Simulation summary

Crystal	Case	Functional	Remark	Average O 1s XPS binding-energy shift (initial-state approximation, referenced to the same atoms without the defect) [eV]
amorphous In-Zn mixed oxide with a molar In-to-Zn ratio of 5:1	11 non-hydroxyl O atoms (those within 4 Å of the defect) at interstitial H (charge -1; as a hydroxyl; nearest metals In at 2.6 Å, In at 3.0 Å, In at 3.0 Å, In at 3.3 Å and In at 3.3 Å)	r²SCAN	not checked against measurements; a learned potential made the glass; the structure isn't a minimum in HSE06; it may ionize in a larger cell; metals trap two of the electrons, and in HSE06 such forms are almost never as stable as charge +1; includes a lasting rearrangement of the glass; without the cell's charged background, about 0.2 eV higher per unit of positive charge	0.28
amorphous In-Ga-Zn oxide (In:Ga:Zn = 3:2:1)	11 O atoms (those within 4 Å of the defect) at an O vacancy holding one H (charge -1; as H on metal; the missing O was bonded to 2 In and 2 Ga; nearest metals Ga at 1.7 Å, Ga at 1.9 Å, In at 2.9 Å, In at 3.4 Å and In at 3.4 Å)	r²SCAN	not checked against measurements; a learned potential made the glass; it may ionize in a larger cell; metals trap two of the electrons, and in HSE06 such forms are almost never as stable as charge +1; includes a lasting rearrangement of the glass; without the cell's charged background, about 0.2 eV higher per unit of positive charge	0.29
amorphous InGaZnO_x (In/Ga/Zn molar ratio 2/1/1)	15 O atoms (those within 4 Å of the defect) at an O vacancy holding one H (charge -1; as H on metal; the missing O was bonded to 1 Ga and 2 Zn; nearest metals Zn at 1.6 Å, Ga at 1.6 Å, Zn at 2.6 Å, Zn at 2.7 Å and Zn at 3.4 Å)	r²SCAN	not checked against measurements; a learned potential made the glass; it may ionize in a larger cell; metals trap two of the electrons, and in HSE06 such forms are almost never as stable as charge +1; without the cell's charged background, about 0.2 eV higher per unit of positive charge	-0.13
amorphous InGaZnO_x (In/Ga/Zn molar ratio 1/2/1)	12 non-hydroxyl O atoms (those within 4 Å of the defect) at interstitial H (charge -1; as a hydroxyl; nearest metals Ga at 2.4 Å, Zn at 2.6 Å, In at 3.0 Å, Ga at 3.1 Å and Ga at 3.5 Å)	r²SCAN	not checked against measurements; a learned potential made the glass; it may ionize in a larger cell; metals trap two of the electrons, and in HSE06 such forms are almost never as stable as charge +1; without the cell's charged background, about 0.2 eV higher per unit of positive charge	-0.16
amorphous In-Ga oxide (In:Ga = 2:1)	10 non-hydroxyl O atoms (those within 4 Å of the defect) at interstitial H (charge +1; as a hydroxyl; nearest metals Ga at 2.2 Å, Ga at 2.5 Å, In at 2.7 Å, In at 2.8 Å and Ga at 2.8 Å)	r²SCAN	not checked against measurements; a learned potential made the glass; without the cell's charged background, about 0.2 eV higher per unit of positive charge	0.10
amorphous InGaZnO_x (In/Ga/Zn molar ratio 2/3/1)	13 O atoms (those within 4 Å of the defect) at an O vacancy (charge 0; the missing O was bonded to 1 In and 2 Ga; nearest metals In at 1.6 Å, Ga at 1.8 Å, Ga at 2.1 Å, In at 2.9 Å and In at 3.6 Å)	r²SCAN	not checked against measurements; a learned potential made the glass	0.03
amorphous Ga-Zn oxide (Ga:Zn = 1:2)	11 non-hydroxyl O atoms (those within 4 Å of the defect) at interstitial H (charge +1; as a hydroxyl; nearest metals Zn at 2.4 Å, Zn at 2.4 Å, Zn at 2.4 Å, Ga at 2.6 Å and Zn at 2.8 Å)	r²SCAN	not checked against measurements; a learned potential made the glass; includes a lasting rearrangement of the glass; without the cell's charged background, about 0.2 eV higher per unit of positive charge	0.01
Ga2O3 in the amorphous state	12 O atoms (those within 4 Å of the defect) at an O vacancy (charge +2; the missing O was bonded to 3 Ga; nearest metals Ga at 1.8 Å, Ga at 2.5 Å, Ga at 2.5 Å, Ga at 2.5 Å and Ga at 3.1 Å)	r²SCAN	not checked against measurements; a learned potential made the glass; includes a lasting rearrangement of the glass; without the cell's charged background, about 0.2 eV higher per unit of positive charge	0.38